Simulation summary

With r2SCAN, of the electrons alone, at long wavelengths, we obtain for glaserite-type K3Na(SeO4)2 in P-3m1 a birefringence of 0.022 and a refractive index of 1.570. With r2SCAN, of the electrons alone, at long wavelengths, we obtain for BiOI in Pnma, orthorhombic a birefringence of 0.184 and a refractive index of 2.650. Calculations on BaBeB2O5 in C2 with r2SCAN, of the electrons alone yield a birefringence of 0.101 and a refractive index of 1.684. With r2SCAN, of the electrons alone, at long wavelengths, we obtain for BiTeI in Pnma a birefringence of 0.610 and a refractive index of 3.209. Calculations on LaBiO2Te in C2/m, monoclinic with r2SCAN, of the electrons alone, at long wavelengths yield a birefringence of 0.350 and a refractive index of 2.988. Calculations on K2NaBP2 in Ibam, orthorhombic with r2SCAN, of the electrons alone, at long wavelengths yield a birefringence of 0.333. Calculations on Ba2H3I in P-3m1 with r2SCAN, of the electrons alone, at long wavelengths yield a birefringence of 0.048 and a refractive index of 2.055. With r2SCAN, of the electrons alone, at long wavelengths, we obtain for LiVRhGa in F-43m, cubic a birefringence of 0.000 and a refractive index of 5.710.